r²SCAN gives Heusler Ni2ZrGa [Fm-3m] an E_form of -0.54 eV per atom.